Task: estimate the r2SCAN, of the electrons alone, at long wavelengths result for Zr₅YBaCs₁₁As₁₂ (P1, #1).
Answer: refractive index 2.452 and birefringence 0.765

Task: estimate the HSE06, of the electrons alone, at long wavelengths result for MoB₂O₆ (C2, #5).
Answer: refractive index 1.511 and birefringence 0.183